According to DFT-PBEsol, double perovskite MgLa2TiO6 (uniaxial strain ε = +1.6% along [100]) has a harmonic mean of the directional hole effective masses of 1.125 m₀, an E_strain of 2.000 meV atom⁻¹ and an axial stress under uniaxial loading (tensile positive) of 3.527 GPa. According to DFT-PBE, K2Hg2AsSb (P-6m2) has a volume per atom of 34 Å³/atom. According to DFT (LDA), ordered Ba0.5Sr0.5ZrO3 (P4/mmm) has a volume per atom of 14 Å³/atom. At the DFT (r2SCAN) level, Cd2MnGeO5 (P4/nmm) shows a net magnetic moment μ of 0.0 μB/atom. According to PET-OMat-S (machine-learned potential), Ni7Al2Sn2 (P-6m2) has a volume per atom of 14 Å³/atom. At the optB88-vdW level, ordered Ga0.5Al0.5P0.5Sb0.5 (I-4m2) (remark: doubtful: it includes the strain energy of another functional's geometry) shows an enthalpy of formation of -0.3 eV atom⁻¹. According to PET-OMat-S (machine-learned potential), HfVN2 (P-6m2) has an enthalpy of formation of -1.3 eV atom⁻¹. According to r2SCAN+D3(BJ)-ATM, NbRe3S6Se2 (P3m1) (remark: doubtful: it includes the strain energy of another functional's geometry) has an enthalpy of formation of -0.6 eV atom⁻¹.